{"compound": "orthorhombic Ag2HgGeS2Te2", "space_group": "Ama2", "method": "PBEsol", "volume per atom [A^3/atom]": 26.6}
{"compound": "tetragonal Sr4Bi2S", "space_group": "I4/mmm", "method": "r²SCAN0", "calculated direct gap E_g,dir [eV]": 1.762}
{"compound": "monoclinic ordered Ba0.5Sr0.5O2", "space_group": "C2/m", "system": "at p = 12 GPa", "method": "PET-MAD-S 1.6 (machine-learned potential)", "volume per atom [A^3/atom]": 13.6}
{"compound": "rhombohedral ordered Ga0.75Al0.25P0.625Sb0.375", "space_group": "R3m", "system": "-1.6% (11-20) biaxial strain", "method": "r2SCAN", "volume per atom [A^3/atom]": 23.0}
{"compound": "TlFeSe2", "space_group": "C2/m", "system": "-2% uniaxial strain along [010]", "method": "HSE06", "remark": "not the ground state; doubtful", "E_strain [meV per atom]": 2.546, "σ (uniaxial, tension positive) [GPa]": -1.540}
{"compound": "cubic TaW2Ru", "space_group": "Fm-3m", "system": "cell parameters taken from TaW2Ag", "method": "HSE06", "calculated electronic band gap [eV]": 0.00}
{"compound": "tetragonal CrNi6Bi", "space_group": "P4/mmm", "method": "PBEsol+SOC", "DOS within ~0.2 eV of E_F [states/eV per atom]": 1.105, "maximum local spin moment [μ_B]": 2.078, "highest atom-resolved orbital moment m_L in absolute value [μ_B]": 0.037}
{"compound": "tetragonal NaAgCrO4", "space_group": "I-4", "method": "PET-MAD-S 1.6 (machine-learned potential)", "incompressibility [GPa]": 37}